PET-OMat-S (machine-learned potential) predicts that Ni2Cu3 (Immm) has a wavenumber of the lowest-lying optical phonon at the Brillouin zone centre (negative if imaginary) of 107.8 1/cm.

PET-MAD-S 1.6 (machine-learned potential) gives ordered Sc0.5In0.5N (P4/mmm, #123) a wavenumber of the lowest-lying optical phonon at the Brillouin zone centre (negative if imaginary) of 169.8 1/cm.

Stillinger-Weber (force field) gives Zn3Hg2CdSe6 (Cm, #8) a wavenumber of the lowest-lying optical phonon at the Brillouin zone centre (negative if imaginary) of 60.92 1/cm.

MACE-MPA-0+D3(BJ) (machine-learned potential) predicts that SrLi4N2 (I4_1/amd, #141) has a wavenumber of the lowest-lying optical phonon at the Brillouin zone centre (negative if imaginary) of 67.13 1/cm.

PET-MAD-S 1.6+D3(BJ) (machine-learned potential) gives ordered InP0.6As0.4 (R3m, #160) a wavenumber of the lowest-lying optical phonon at the Brillouin zone centre (negative if imaginary) of 33.86 1/cm.

PET-MAD-S 1.6 (machine-learned potential) predicts that InScY2N4 (Cm, #8) has a wavenumber of the lowest-lying optical phonon at the Brillouin zone centre (negative if imaginary) of 113.2 1/cm.

PBEsol gives ZnBe3O4 (Amm2, #38) a wavenumber of the lowest-lying optical phonon at the Brillouin zone centre (negative if imaginary) of 103.9 1/cm and an ε∞ (isotropic average) of 3.358.

PBEsol predicts that In2AlGa3N6 (P31m, #157) has a wavenumber of the lowest-lying optical phonon at the Brillouin zone centre (negative if imaginary) of 116.8 1/cm.